Simulation summary

Calculations on CH3OH on Mo(111) with detailed balance with unit sticking on rev-vdW-DF2 (remark: this method missed its lab check on binding energies) yield a log10(kd/s⁻¹) for desorption at 200 °C of 6.9, a log10(kd/s⁻¹) for desorption at 300 °C of 8.4 and a log10(kd/s⁻¹) for desorption at 400 °C of 9.4. With detailed balance with unit sticking on RPBE//rev-vdW-DF2, we obtain for AlH2(N(CH3)2) adsorbed on Al-terminated θ-CuAl2(001) (remark: the same calculation in rev-vdW-DF2 missed its lab check on binding energies; some starts fell apart, so it may be short-lived) a log10(kd/s⁻¹) for desorption at 200 °C of 3.7, a log10(kd/s⁻¹) for desorption at 300 °C of 6.2 and a log10(kd/s⁻¹) for desorption at 400 °C of 7.9. Calculations on Al(CH3)3 adsorbed on Ru(0001) with detailed balance with unit sticking on r2SCAN+rVV10//rev-vdW-DF2 (remark: the same calculation in rev-vdW-DF2 missed its lab check on binding energies; some starts fell apart, so it may be short-lived) yield a log10(kd/s⁻¹) for desorption at 200 °C of -6.3, a log10(kd/s⁻¹) for desorption at 300 °C of -2.0 and a log10(kd/s⁻¹) for desorption at 400 °C of 1.0. Calculations on SiH3OH on Si-terminated tetragonal WSi2(112) with detailed balance with unit sticking on r2SCAN+rVV10//rev-vdW-DF2 (remark: the same calculation in rev-vdW-DF2 missed its lab check on binding energies) yield a log10(kd/s⁻¹) for desorption at 200 °C of 9.4, a log10(kd/s⁻¹) for desorption at 300 °C of 10.5 and a log10(kd/s⁻¹) for desorption at 400 °C of 11.3. With detailed balance with unit sticking on RPBE//rev-vdW-DF2, we obtain for I* on Al-terminated Al3Ti(110) (* = surface-bound atom) (remark: the same calculation in rev-vdW-DF2 missed its lab check on binding energies) a log10(kd/s⁻¹) for desorption at 200 °C of -10.3, a log10(kd/s⁻¹) for desorption at 300 °C of -6.1 and a log10(kd/s⁻¹) for desorption at 400 °C of -3.1. With detailed balance with unit sticking on RPBE//rev-vdW-DF2, we obtain for CH3I adsorbed on Al/Sc-terminated Al3Sc(111) (remark: the same calculation in rev-vdW-DF2 missed its lab check on binding energies) a log10(kd/s⁻¹) for desorption at 200 °C of 13.2, a log10(kd/s⁻¹) for desorption at 300 °C of 13.4 and a log10(kd/s⁻¹) for desorption at 400 °C of 13.6. Calculations on atomic F adsorbed on W(110) with detailed balance with unit sticking on RPBE//rev-vdW-DF2 (remark: the same calculation in rev-vdW-DF2 missed its lab check on binding energies) yield a log10(kd/s⁻¹) for desorption at 200 °C of -33.3, a log10(kd/s⁻¹) for desorption at 300 °C of -25.0 and a log10(kd/s⁻¹) for desorption at 400 °C of -19.1. With detailed balance with unit sticking on rev-vdW-DF2, we obtain for CO on Ni(111) (remark: this method missed its lab check on binding energies) a log10(kd/s⁻¹) for desorption at 200 °C of -4.7, a log10(kd/s⁻¹) for desorption at 300 °C of -1.1 and a log10(kd/s⁻¹) for desorption at 400 °C of 1.4. With detailed balance with unit sticking on r2SCAN+rVV10//rev-vdW-DF2, we obtain for MoOI2 adsorbed on Si-terminated hexagonal MoSi2(10-11) (remark: the same calculation in rev-vdW-DF2 missed its lab check on binding energies) a log10(kd/s⁻¹) for desorption at 200 °C of -29.8, a log10(kd/s⁻¹) for desorption at 300 °C of -21.3 and a log10(kd/s⁻¹) for desorption at 400 °C of -15.3. Calculations on SiH2F2 on the Si/Ti-terminated C54 TiSi2(131) surface (a < b < c setting) with detailed balance with unit sticking on RPBE//rev-vdW-DF2 (remark: the same calculation in rev-vdW-DF2 missed its lab check on binding energies; some starts fell apart, so it may be short-lived) yield a log10(kd/s⁻¹) for desorption at 200 °C of 11.2, a log10(kd/s⁻¹) for desorption at 300 °C of 12.2 and a log10(kd/s⁻¹) for desorption at 400 °C of 12.8. With detailed balance with unit sticking on rev-vdW-DF2, we obtain for SiCl3OC(CH3)(CHC(CH3)(O)) adsorbed on Si-terminated MnP-type RhSi(011) (axes b < a < c) (remark: this method missed its lab check on binding energies; a lower, chelated state may have been missed) a log10(kd/s⁻¹) for desorption at 200 °C of -2.6, a log10(kd/s⁻¹) for desorption at 300 °C of 1.2 and a log10(kd/s⁻¹) for desorption at 400 °C of 3.8. Calculations on TaBr5 adspecies on the Al termination of Al3Ta(110) with detailed balance with unit sticking on RPBE//rev-vdW-DF2 (remark: the same calculation in rev-vdW-DF2 missed its lab check on binding energies) yield a log10(kd/s⁻¹) for desorption at 200 °C of 8.4, a log10(kd/s⁻¹) for desorption at 300 °C of 9.9 and a log10(kd/s⁻¹) for desorption at 400 °C of 11.0. With detailed balance with unit sticking on RPBE//rev-vdW-DF2, we obtain for MoF4 adspecies on the Si termination of Mo3Si(110) (remark: the same calculation in rev-vdW-DF2 missed its lab check on binding energies; a bond is so stretched that an adsorbate may be little more than its pieces) a log10(kd/s⁻¹) for desorption at 200 °C of -2.3, a log10(kd/s⁻¹) for desorption at 300 °C of 1.4 and a log10(kd/s⁻¹) for desorption at 400 °C of 4.0. Calculations on AlCl2F adsorbed on Al-terminated γ-TiAl(110) with detailed balance with unit sticking on optB88-vdW//rev-vdW-DF2 (remark: the same calculation in rev-vdW-DF2 missed its lab check on binding energies) yield a log10(kd/s⁻¹) for desorption at 200 °C of -4.7, a log10(kd/s⁻¹) for desorption at 300 °C of -1.0 and a log10(kd/s⁻¹) for desorption at 400 °C of 1.7. Calculations on cod adsorbed on Pt(111) (cod: 1,5-cyclooctadiene) with detailed balance with unit sticking on optB88-vdW//rev-vdW-DF2 (remark: the same calculation in rev-vdW-DF2 missed its lab check on binding energies) yield a log10(kd/s⁻¹) for desorption at 200 °C of -3.2, a log10(kd/s⁻¹) for desorption at 300 °C of 0.8 and a log10(kd/s⁻¹) for desorption at 400 °C of 3.5. With detailed balance with unit sticking on RPBE//rev-vdW-DF2, we obtain for CH3NC(CH3)NCH2 adsorbed on Al/Ni-terminated NiAl(110) (remark: the same calculation in rev-vdW-DF2 missed its lab check on binding energies) a log10(kd/s⁻¹) for desorption at 200 °C of 9.6, a log10(kd/s⁻¹) for desorption at 300 °C of 11.2 and a log10(kd/s⁻¹) for desorption at 400 °C of 12.3.